r²SCAN+rVV10 gives a cluster of 6 Mo atoms on adsorbate-free Si(100) in the p(2×2) buckled-dimer reconstruction (lowest-energy isomer identified, without surface reaction) (remark: this method missed its lab check; may include a change of the surface itself; an atom lies within the surface; rests on an intact structure that is metastable against reacting with the surface) an Eb/n relative to isolated adatoms (positive = attractive) of 0.63 eV, a ΔE per atom relative to bulk metal of 1.26 eV, an Eb = (E_slab + n E_atom − E_cluster/slab)/n of 4.73 eV, a splitting energy into 4-atom + 2-atom adsorbed clusters of 0.33 eV and a splitting energy into 3-atom + 3-atom adsorbed clusters of 1.29 eV.